First-principles data

A Sr dopant on a Ba site (12-fold site) in Ba₂O₇Ta₂ in Cmcm (1 of 8 replaced) was studied in r2SCAN+D3(BJ), where its theoretical width of the largest electronic gap close to EF equals 3.432 eV and its theoretical energy separation between the highest filled and lowest empty states equals 3.432 eV.
Within rVV10, an Ir dopant on a Zr site in scheelite-type zirconium silicate (1 of 8 replaced) is found to have a theoretical width of the largest electronic gap close to EF of 1.769 eV and a theoretical energy separation between the highest filled and lowest empty states of 0.205 eV. In experiments on undoped ZrSiO4 (amorphous), the band gap is 6.0 eV.
Within DD-r2SCANH, CClO₂Pb in C2/m is found to have a theoretical width of the largest electronic gap close to EF of 5.547 eV and a theoretical energy separation between the highest filled and lowest empty states of 5.547 eV.
Ru substituting for Cu in CuC2N3 in Cmcm (1 in 6) was studied in HSE06+D3, where its theoretical width of the largest electronic gap close to EF equals 2.164 eV, its theoretical energy separation between the highest filled and lowest empty states equals 2.164 eV, its net spin magnetization integrated over the cell equals 3 Bohr magnetons and its largest on-site spin moment equals 2.419 Bohr magnetons.